Calculated properties

When Ag on an interstitial site at the Shockley partial with a 90° angle between Burgers vector and dislocation line in Si (Fd-3m, No. 227) (Burgers vector 1/6⟨112⟩, line along ⟨110⟩, glide plane (111), core structure: glide set, with the single-period reconstruction, one defect per 15.4 Å of line) is calculated with HSE06 on r²SCAN geometries (remark: not checked against measurements), the most stable charge state (at the core, Fermi level at mid-gap) is 1 e, the most stable charge state (in the bulk, Fermi level at mid-gap) is 1 e and the transition level above the bulk valence band (+1/0, at the core) is 0.82 eV.

We ran DD-PBE0 on r²SCAN geometries on an added Y atom in a-Ta3N5 (E_F at midgap) (remark: not checked against measurements; a learned potential made the glass) and found that its most stable charge state is 3 e.

When Cu on In's site at the In core of the 30° Shockley partial in InP (F-43m) (Burgers vector 1/6⟨112⟩, line along ⟨110⟩, glide plane (111), core structure: glide set, with its core atoms paired along the line, one defect per 16.7 Å of line) is calculated with HSE06 on r²SCAN geometries (remark: not checked against measurements), the most stable charge state (at the core, Fermi level 65% of the way up the gap) is 0.00 e, the most stable charge state (in the bulk, Fermi level 65% of the way up the gap) is -2 e, the transition level above the bulk valence band (0/-1, in the bulk) is 0.21 eV and the transition level above the bulk valence band (-1/-2, in the bulk) is 0.65 eV.

We ran HSE06 on r²SCAN geometries on substitutional As on the Si site at the C core of the Lomer edge dislocation in SiC (F-43m, No. 216) (Burgers vector 1/2⟨110⟩, line along ⟨110⟩, glide plane (001), core structure: 5/7 ring, one defect per 12.3 Å of line) (remark: not checked against measurements; the crystal between the cell's cores is strongly sheared) and found that its most stable charge state (at the core, Fermi level at mid-gap) is 1 e and its most stable charge state (in the bulk, Fermi level at mid-gap) is 1 e.

We ran DD-PBE0 on r²SCAN geometries on an added Ti atom in a-Ga2O3 (E_F at midgap) (remark: not checked against measurements; a learned potential made the glass) and found that its most stable charge state is 4 e.

We ran HSE06 on r²SCAN geometries on substitutional Ge on the Ga site at the Ga core of the undissociated 60° dislocation in GaAs (F-43m, No. 216) (Burgers vector 1/2⟨110⟩, line along ⟨110⟩, glide plane (111), core structure: glide set, with a 5/7 ring and a single period, one defect per 16.0 Å of line) (remark: not checked against measurements) and found that its most stable charge state (at the core, Fermi level at mid-gap) is -1 e and its most stable charge state (in the bulk, Fermi level at mid-gap) is 1 e.

We ran HSE06 on r²SCAN geometries on an added La atom in a-GeO2 (E_F at midgap) (remark: not checked against measurements; a learned potential made the glass) and found that its most stable charge state is 1 e.

When an extra silver atom in organosilicate glass (SiCOH) in which every Si bears one methyl group (E_F at midgap) is calculated with r2SCAN meta-GGA (remark: not checked against measurements; the glass is a bond-switching model), the most stable charge state is 1 e.

We ran HSE06 on r²SCAN geometries on substitutional Mg on the Zn site at the S-core 30° Shockley partial in ZnS (F-43m, No. 216) (Burgers vector 1/6⟨112⟩, line along ⟨110⟩, glide plane (111), core structure: glide set, unreconstructed, one defect per 15.2 Å of line) (remark: not checked against measurements) and found that its most stable charge state (at the core, Fermi level at mid-gap) is 0.00 e, its most stable charge state (in the bulk, Fermi level at mid-gap) is 0.00 e and its transition level above the bulk valence band (+2/0, at the core) is 1.45 eV.

We ran r2SCAN meta-GGA on an interstitial Ni in organosilicate glass (SiCOH), CH3/Si = 1/3 (E_F at midgap) (remark: not checked against measurements; the glass is a bond-switching model; a higher charge may be more stable) and found that its most stable charge state is 1 e.

We ran HSE06 on r²SCAN geometries on an added Ag atom in a-Zn2SiO4 (E_F at midgap) (remark: not checked against measurements; a learned potential made the glass) and found that its most stable charge state is 1 e.

When Sn_Zn at a perfect a-type screw dislocation in the basal plane in ZnO (P63mc, No. 186) (Burgers vector 1/3⟨11-20⟩, line along ⟨11-20⟩, core structure: shuffle set, in the middle of a six-membered ring, one defect per 12.9 Å of line) is calculated with HSE06 on r²SCAN geometries (remark: not checked against measurements), the most stable charge state (at the core, Fermi level at mid-gap) is 2 e, the most stable charge state (in the bulk, Fermi level at mid-gap) is 2 e, the transition level above the bulk valence band (+2/0, at the core) is 2.32 eV and the transition level above the bulk valence band (+2/+1, in the bulk) is 2.31 eV.